DFT results

## Ga1 Pt1 Zn1 in Pnma
r²SCAN results
B0: 138 GPa

## La1 N4 P1 Zn2 in I-42m, (001)-oriented surface
r²SCAN results
E_surf: 1.70 J/m2

## Ba1 Ir1 in R-3m, (0001)-oriented surface
r2SCAN+rVV10 results
E_surf: 0.27 J/m2

## Al1 Ga1 Ti2 in P4/mmm
r²SCAN results
volume per atom: 15.7 Å³/atom

## CaPt4Si2 in Pnma
r²SCAN results
B0: 131 GPa

## Ga1 Mn3 V2 in P-3m1
r²SCAN results
max. atomic moment: 3.07 μ_B
net magnetization: 0.63 T
abs((N_↑ − N_↓)/(N_↑ + N_↓)) at EF: 1 %

## B2 Os1 Ta2 in P4/mnc, (101)-oriented surface
the study of adsorption in BEEF-vdW (on RPBE's structures) results
BEEF-vdW ensemble uncertainty in the H adsorption energy: 0.08 eV

## Al6 Fe1 Ga2 in P-62m
r²SCAN results
Fermi velocity (RMS average): 7.84 10⁵ m/s
plasma frequency for light polarized along a: 2.91 eV
plasma frequency along the b axis: 2.91 eV
plasma energy along the c direction: 7.32 eV

## Co1 Mn1 P2 in Pmn2_1
r²SCAN results
density: 6.26 g cm⁻³
E_coh: 4.20 eV atom⁻¹
total density of states (TDOS) at EF: 0.616 per eV per atom

## Ce3 N6 Ta2 in I4/mmm
r²SCAN results
density: 8.93 g cm⁻³
energy relative to the most stable decomposition products: -36 meV atom⁻¹
E_coh: 6.77 eV atom⁻¹
total density of states (TDOS) at EF: 0.49 per eV per atom

## Os1 Ti5 in Cmmm, (150)-oriented surface
r²SCAN results
E_vac − EF: 3.67 eV

## La3In5O12 in Ia-3d
DD-r2SCANH with spin-orbit coupling results
computed bandgap energy: 4.65 eV

## Ag18 Fe1 N6 O18 Se5 in P3
r²SCAN results
remark: the magnetic order is undecided
net magnetic moment μ: 0.04 μB per atom

## Rb2LiAlH6 in P-3m1
DD-r2SCANH with spin-orbit coupling results
DD-r²SCANH direct–fundamental gap difference Eg,dir − Eg: 0.16 eV

## α-zinc orthovanadate
r2SCAN (on a learned potential's structures, which DFT didn't relax again where its forces were small, with any size correction from that potential's own relaxations) results
diffusion barrier of interstitial hydrogen along the most favourable path: 0.4 eV

## wolframite-type manganese molybdate
r2SCAN+U+rVV10 results
B0: 136 GPa

## LiVSi2O6 pyroxene
r2SCAN+U results
energy required to liberate one O2 molecule: 8.09 eV per molecule
relative mass loss Δm/m0 for the first O2 release step: 3.8 %

## Heusler Ru2TiSn in Fm-3m
r²SCAN results
net magnetic moment μ: 0.00 μB per atom

## Pd25Ge9 in P-3
r²SCAN results
net magnetic moment μ: 0.00 μB per atom

## Co20Al3B6 in Fm-3m
GGA-PBEsol results
net magnetic moment μ: 0.60 μB per atom
expt.: saturation moment per atom = 0.462 μB (tau (Cr23C6 type), per Co atom, extrapolated to 0 K and infinite field)

## β-mercury sulfide in F-43m
r²SCAN results
shear modulus: 15 GPa
modulus of elasticity: 40 GPa

## triclinic CaSi2O5
r2SCAN+U ΔSCF, scaled to measurement results
estimated lowest Eu²⁺ 4f→5d absorption energy: 2.96 eV

## In12V3ReO28 in Imm2
r2SCANh results
volume per atom: 12.0 Å³/atom

## Ge1 Na1 Nb1 O5 in P2_1/c
r2SCAN+rVV10 results
net magnetic moment μ: 0.00 μB per atom